DFT results

Compound & System & Method & Remark & ¹⁷O quadrupolar coupling constant C_Q [MHz] & EFG asymmetry parameter η \\
\hline
amorphous In-Ga oxide (In:Ga = 1:1) & O atom (bonded to 2 In and 1 Ga at 1.83 to 2.22 Å), defect-free, quenched sample 5 & r2SCAN meta-GGA & such values missed their lab check; a learned potential made the glass & 5.40 & 0.43 \\